First-principles data

FeCoPt2 in I4/mmm by PBEsol → polycrystalline P-wave velocity 5.025 km/s, v_t (polycrystal) 2.732 km/s, elastic-constant Debye temperature T_D 383.8 K
Mn5Ga6 in Immm by PBEsol → polycrystalline P-wave velocity 4.937 km/s, v_t (polycrystal) 2.466 km/s, elastic-constant Debye temperature T_D 347.5 K
Ti3Rh6SnGe2 in Immm by PBEsol → polycrystalline P-wave velocity 5.665 km/s, v_t (polycrystal) 2.748 km/s, elastic-constant Debye temperature T_D 378.4 K
MnPt5 in C2/m by r2SCAN (remark: not the ground state) → polycrystalline P-wave velocity 4.212 km/s, v_t (polycrystal) 1.977 km/s, elastic-constant Debye temperature T_D 267.8 K
CoPt3 in P4/mmm by PBEsol → polycrystalline P-wave velocity 4.610 km/s, v_t (polycrystal) 2.317 km/s, elastic-constant Debye temperature T_D 321.1 K
Li₃PTe₂Se₂ in Pc by PBEsol → polycrystalline P-wave velocity 2.824 km/s, v_t (polycrystal) 1.231 km/s, elastic-constant Debye temperature T_D 140.6 K
cubic SrTiO3 in Pm-3m by HSE06 → polycrystalline P-wave velocity 8.352 km/s, v_t (polycrystal) 4.921 km/s, elastic-constant Debye temperature T_D 712.3 K; vs lab value: longitudinal speed of sound 8.03 km/s (perovskite structure, polycrystal), transverse speed of sound 4.77 km/s (perovskite, isotropic aggregate), Debye temperature 433 K (oxygen-deficient, n-type)
V₈CrW₃ in C2/m by PBEsol → polycrystalline P-wave velocity 5.611 km/s, v_t (polycrystal) 2.598 km/s, elastic-constant Debye temperature T_D 365.8 K
InGa3Al2N3AsP2 in P1 by PET-OMat-S (machine-learned potential) → polycrystalline P-wave velocity 5.658 km/s, v_t (polycrystal) 3.065 km/s, elastic-constant Debye temperature T_D 397.5 K
LaY₃Cu₄S₄Te₄ in P1 by PBEsol → polycrystalline P-wave velocity 4.348 km/s, v_t (polycrystal) 2.366 km/s, elastic-constant Debye temperature T_D 283.8 K
MgHfPtZn in F4̄3m by PET-OMAD-S (machine-learned potential) → polycrystalline P-wave velocity 4.114 km/s, v_t (polycrystal) 2.049 km/s, elastic-constant Debye temperature T_D 268.3 K
BaRa₃Te₄ in Pm3̄m by PBEsol → polycrystalline P-wave velocity 2.919 km/s, v_t (polycrystal) 1.633 km/s, elastic-constant Debye temperature T_D 152.5 K
Fe₆CoPd₅ in Immm by PBEsol → polycrystalline P-wave velocity 5.583 km/s, v_t (polycrystal) 2.913 km/s, elastic-constant Debye temperature T_D 414.6 K
Ga₂Al₃SbP₄ in Cm by MACE-MPA-0 (machine-learned potential) → polycrystalline P-wave velocity 6.192 km/s, v_t (polycrystal) 3.345 km/s, elastic-constant Debye temperature T_D 394.9 K
Pt₇ZnCu in P312 by HSE06 → polycrystalline P-wave velocity 4.295 km/s, v_t (polycrystal) 2.046 km/s, elastic-constant Debye temperature T_D 280.1 K
W3Ir in Pm-3n by PET-OMat-S (machine-learned potential) → polycrystalline P-wave velocity 4.733 km/s, v_t (polycrystal) 2.382 km/s, elastic-constant Debye temperature T_D 316.8 K
Y₆NiSiGe in P6̄ by PBEsol → polycrystalline P-wave velocity 4.408 km/s, v_t (polycrystal) 2.284 km/s, elastic-constant Debye temperature T_D 264.6 K
Hf₆MnVN₂ in Amm2 by r2SCAN → polycrystalline P-wave velocity 4.707 km/s, v_t (polycrystal) 2.732 km/s, elastic-constant Debye temperature T_D 353.9 K
SrAlO3 in Pm-3m by MACE-MPA-0 (machine-learned potential) → polycrystalline P-wave velocity 6.787 km/s, v_t (polycrystal) 3.554 km/s, elastic-constant Debye temperature T_D 524.3 K
MgRhSb in F4̄3m by PET-OMat-S (machine-learned potential) → polycrystalline P-wave velocity 4.463 km/s, v_t (polycrystal) 2.199 km/s, elastic-constant Debye temperature T_D 269.2 K
TiTaMnIr in F4̄3m by SevenNet-l3i5 (machine-learned potential) → polycrystalline P-wave velocity 4.485 km/s, v_t (polycrystal) 1.324 km/s, elastic-constant Debye temperature T_D 182.4 K
Fe4SiGe3 in Im-3m by PBEsol → polycrystalline P-wave velocity 6.076 km/s, v_t (polycrystal) 2.862 km/s, elastic-constant Debye temperature T_D 426.1 K
MoWRh₄ in P1̄ by PBEsol → polycrystalline P-wave velocity 6.193 km/s, v_t (polycrystal) 3.423 km/s, elastic-constant Debye temperature T_D 470.9 K
RuCoNi₂ in R3̄m by PBEsol → polycrystalline P-wave velocity 6.386 km/s, v_t (polycrystal) 3.448 km/s, elastic-constant Debye temperature T_D 510.1 K